WPt8Cu (I4/mmm) was studied in r²SCAN, where its density equals 20.07 g/cm³, its energy above competing phases equals 54 meV/atom, its cohesive energy equals 5.90 eV/atom and its states at Fermi level equals 0.93 per eV per atom.